Simulation summary

crystal & space group & method & result & experimental value \\
\hline
Mo$_{6}$Ni$_{6}$C & Fd-3m, #227 & r2SCAN & calculated density 9.84 g/cm3; energy above the lowest-energy combination of other phases -3 meV atom⁻¹; cohesive energy per atom 5.41 eV atom⁻¹; DOS(E$_{F}$) 0.97 per eV per atom & - \\
SrPdSn$_{3}$ & I4mm, #107 & PBEsol & calculated density 7.11 g/cm3; energy above the lowest-energy combination of other phases -19 meV atom⁻¹; DOS(E$_{F}$) 0.37 per eV per atom & - \\
CsPO$_{3}$ & P2$_{1}$/c, #14 & r2SCAN & calculated density 3.77 g/cm3; energy above the lowest-energy combination of other phases -74 meV atom⁻¹; cohesive energy per atom 4.97 eV atom⁻¹ & - \\
InSb & - & r2SCAN+rVV10 & calculated density 5.67 g/cm3; cohesive energy per atom 2.92 eV atom⁻¹ & density = 5.775 g/cm³ (cubic, 300 K), cohesive energy = 523 kJ/mol (enthalpy of atomization) \\
perovskite LaTiO$_{3}$ & Pnma, #62 & r2SCAN & calculated density 6.27 g/cm3; energy above the lowest-energy combination of other phases -18 meV atom⁻¹; cohesive energy per atom 6.95 eV atom⁻¹; DOS(E$_{F}$) 0.09 per eV per atom & - \\
Cu$_{3}$Ga$_{3}$Te$_{4}$Se$_{2}$ & C2, #5 & r2SCAN+rVV10 & calculated density 5.90 g/cm3; energy above the lowest-energy combination of other phases 17 meV atom⁻¹; cohesive energy per atom 3.46 eV atom⁻¹ & - \\
InTi$_{4}$N$_{3}$ & P6$_{3}$/mmc, #194 & r2SCAN & calculated density 6.12 g/cm3; energy above the lowest-energy combination of other phases -13 meV atom⁻¹; cohesive energy per atom 6.02 eV atom⁻¹; DOS(E$_{F}$) 0.23 per eV per atom & - \\
Cu2SnSeS2 & Cmc21 & r2SCAN+rVV10 & calculated density 5.19 g/cm3; energy above the lowest-energy combination of other phases 33 meV atom⁻¹; cohesive energy per atom 3.82 eV atom⁻¹ & - \\